We ran rSCAN on Al2BAs3 (I-4m2) (at 4 GPa) and found that its calculated Eg^dir is 1.200 eV.
We ran HSE06 hybrid DFT on D022 TaPd3 (I4/mmm) and found that its mean density of states in a window of roughly ±0.2 eV centred on EF is 0.271 states/eV per atom and its average electron speed at the Fermi level is 6.860 10⁵ m/s.
We ran DFT (PBEsol) on YAgS2 (Pmm2) and found that its calculated E_gap is 0.00 eV.
We ran DD-PBE0 on GaYTe3 (Cmc21) and found that its calculated Eg^dir is 1.015 eV.
We ran HSE06 hybrid DFT on Cd5STe4 (Imm2) and found that its calculated Eg^dir is 1.334 eV.
When GaAl2Zn6V3 (C2/m) (-0.75% biaxial strain in the (001) plane) is calculated with SOGGA11, the mean density of states in a window of roughly ±0.4 eV centred on EF is 0.455 states/eV per atom, the strain energy Es is 1.343 meV atom⁻¹ and the avg. in-plane stress (+ = tension) is -1.718 GPa.
We ran DFT (PBEsol) on CdNaCsS2 (I-4m2) and found that its lowest zone-center optical phonon frequency (negative if imaginary) is 42.04 cm^-1, its ⟨ε∞⟩ is 4.773, its κl,avg (300 K) is 0.988 W m⁻¹ K⁻¹, its κ_lat ⊥ c at room temperature is 1.235 W m⁻¹ K⁻¹, its phonon thermal conductivity along the c-axis at room temperature is 0.494 W m⁻¹ K⁻¹ and its isotropic average of the lattice thermal conductivity tensor at room temperature in the absence of isotopic disorder is 0.991 W m⁻¹ K⁻¹.
When Zn2Ca3Ba (P4mm) is calculated with DFT (PBEsol), the C44 is 14.94 GPa, the Voigt-Reuss-Hill Poisson ratio ν_VRH is 0.229, the polycrystalline longitudinal elastic wave velocity vl is 3.588 km s⁻¹, the polycrystalline shear wave velocity is 2.127 km s⁻¹ and the Debye temperature from elastic wave velocities is 222.5 K.